DFT results

r²SCAN run on ScLiSi2O6 clinopyroxene (P2_1/c, No. 14) finished: formation energy from the elements = -3.17 eV/atom
r²SCAN+rVV10 run on RbPbCl3 (Pnma) finished: Pb s-orbital contribution to the top of the valence band = 28 %
HSEsol run on Rb2CuAuBr6 (C2/m) finished: formation energy from the elements = -0.98 eV/atom
r²SCAN run on BaCdS2 (barium cadmium sulfide) (R-3m, No. 166) finished: calculated bandgap = 2.41 eV
r²SCAN+U+rVV10 run on Cs2CuVCl6 (cesium copper vanadium chloride) (P-3m1, No. 164) finished: V/N = 26.0 Å^3/atom
r²SCAN run on CoAl2 intermetallic (Fd-3m, No. 227) finished: V/N = 13.0 Å^3/atom
r²SCAN run on Sc2MgPt2 intermetallic (P4/mbm, No. 127) finished: formation energy from the elements = -1.08 eV/atom
r²SCAN run on Ba3Ca3GaBi2 intermetallic (P-62m, No. 189) finished: ρ = 4.96 g/cc, energy above the lowest-energy combination of other phases = 8 meV atom⁻¹, atomization energy per atom = 3.01 eV/atom, DOS(EF) = 0.64 per eV per atom
PBE run on KNH7B (R3m, No. 160) finished: formation energy from the elements = -0.34 eV/atom
r²SCAN run on Pu2RuSi3 (plutonium ruthenium silicide) (Fmmm, No. 69) finished: formation energy from the elements = -0.62 eV/atom
r²SCAN run on Cu2SiSe3 (Cc, No. 9) finished: V/N = 20.7 Å^3/atom
PBE run on Sc2NiB6 (scandium nickel boride) (P4/mbm, No. 127) finished: rigidity modulus = 137 GPa, Young's modulus (Y) = 333 GPa